Calculated properties

Formula  Case  Theory  Remark  Result
non-crystalline ZrO<sub>2</sub>  reaction Zr-O + H2 → Zr-H + H-O of one molecule with one Zr-O bond, attack on the Zr of an ZrO7 unit at one 2.01 Å bond chosen for a low saddle point, leaving O shared by 2 Zr with a bridging angle of 150°  PBE0-D3(BJ) on r2SCAN+rVV10 geometries  the same calculation in r2SCAN+rVV10 missed its lab check on reaction energies; a learned potential made the glass; other bonds change too; the search is unsure in glasses with a metal; the attacked bond doesn't fully break  reaction energy (from the free gas and the empty glass, negative if favourable) 0.27 eV
amorphous Al<sub>2</sub>O<sub>3</sub> with 7.2 OH/nm²  reaction Mo(cht)(CO)3 → Mo(cht)(CO)2* + CO (Mo(cht)(CO)3 = tricarbonyl(cycloheptatriene)molybdenum) at a full inhibitor layer of (dimethylamino)trimethylsilane (bound by SiMe3(NMe2) + H* → SiC3H9* + C2H7N; 2.7 per nm²), less one molecule per cell,, A = 1.11 nm² per cell  optB88-vdW//r2SCAN+rVV10  not checked against measurements; one patch of a glass that a learned potential made; the slab has a lower form  reaction energy (from the separated reactants to the adsorbed products) -0.39 eV; reaction energy (from the separated reactants to the separated products) 0.00 eV
a-Si<sub>3</sub>N<sub>4</sub> with 4.3 NH<sub>2</sub>/nm² and 4.3 NH/nm²  reaction N-H* + RuCp2 → N-Ru(C5H5)* + CpH (RuCp2 = bis(cyclopentadienyl)ruthenium), A = 1.16 nm² per cell  rev-vdW-DF2//r2SCAN+rVV10  not checked against measurements; its edge-sharing tetrahedra may be unusually reactive; one patch of a glass that a learned potential made; the slab has a lower form  reaction energy (from the separated reactants to the adsorbed products) 0.98 eV; reaction energy (from the separated reactants to the separated products) 1.85 eV; desorption energy of the gaseous product 0.87 eV
the reaction Mo(CH2CHCHCH2)2* → Mo(CH2CHCHCH2)(CH2CHCCH2)* + H* on Mo(110)  -  r2SCAN+rVV10//rev-vdW-DF2  this method puts whole depositions too far uphill  reaction energy (each species adsorbed separately) -0.41 eV
amorphous SiO<sub>2</sub> with 4.1 OH/nm²  reaction [C2H3O2]* + Hf(MeCp)2Me2 → Me* + [C2H3O2]Hf(MeCp)2Me (Hf(MeCp)2Me2 = dimethylbis(methylcyclopentadienyl)hafnium) at a full inhibitor layer of acetic acid (bound by AcOH + OH* → C2H3O2* + H2O; 3.4 per nm²), A = 1.45 nm² per cell  r2SCAN+rVV10  not checked against measurements; one patch of a glass that a learned potential made; the slab has a lower form  reaction energy (from the separated reactants to the adsorbed products) -1.37 eV
reaction Ru(chd)(CO)2* → Ru(chd)(CO)* + CO* on Ru(0001)  chd: 1,3-cyclohexadiene  RPBE//rev-vdW-DF2  this method puts whole depositions too far uphill  reaction energy (each species adsorbed separately) 0.28 eV
the reaction Al(CH3)3Br* → Al(CH3)2Br* + CH3* on Al-terminated Al3Ta(110)  -  rev-vdW-DF2  this method puts whole depositions too far uphill  reaction energy (each species adsorbed separately) -0.62 eV
SiClCH₃* → CH₃* + SiCl* step on the Si-terminated PtSi(011) surface, indexed with b < a < c  -  optB88-vdW//rev-vdW-DF2  not checked against measurements  reaction energy (each species adsorbed separately) -0.45 eV
reaction Ir(C2H4)(acac)* → Ir(acac)* + C2H4* on Ir(111)  acac: acetylacetonate  RPBE//rev-vdW-DF2  this method puts whole depositions too far uphill  reaction energy (each species adsorbed separately) 0.10 eV
O-transfer step from adsorbed HCO to the Cu(111) surface, HCO* → CH* + O*  -  rev-vdW-DF2  not checked against measurements  reaction energy (each species adsorbed separately) 0.60 eV
the reaction RhO(Cp)* → Rh(Cp)* + O* on Rh(211)  -  RPBE//rev-vdW-DF2  this method puts whole depositions too far uphill; a bond is so stretched that an adsorbate may be little more than its pieces  reaction energy (each species adsorbed separately) -0.22 eV
decomposition of chemisorbed or physisorbed CH<sub>3</sub>CHCHC(CH<sub>3</sub>)O to surface-bound CH<sub>3</sub>CCHC(CH<sub>3</sub>)O and H on Al/Sc-terminated Al<sub>3</sub>Sc(111)  -  optB88-vdW//rev-vdW-DF2  not checked against measurements  reaction energy (each species adsorbed separately) -0.18 eV
reaction Ti(N(CH3)2)2(NH2)Cl2* → Ti(N(CH3)2)2Cl2* + NH2* on N/Ti-terminated TiN(100)  -  optB88-vdW//rev-vdW-DF2  this method puts whole depositions too far uphill  reaction energy (each species adsorbed separately) 0.34 eV
Ni(CO)<sub>4</sub>(ads) → Ni(CO)<sub>3</sub>(ads) + CO(ads) on NiSi(010) (Ni–Si termination, axis order b < a < c)  -  RPBE//rev-vdW-DF2  this method puts whole depositions too far uphill  reaction energy (each species adsorbed separately) -1.05 eV
the reaction Ru(CH3)Cl3* + H* → RuCl3* + CH4* on Al-terminated RuAl(100)  -  RPBE//rev-vdW-DF2  this method puts whole depositions too far uphill; a bond is so stretched that an adsorbate may be little more than its pieces  reaction energy (each species adsorbed separately) -0.17 eV
reaction TiF4* + Si* → TiF3* + SiF* on Si-terminated C54-TiSi2(111)  -  r2SCAN+rVV10//rev-vdW-DF2  this method puts whole depositions too far uphill; the surface itself rearranges  reaction energy (each species adsorbed separately) -0.29 eV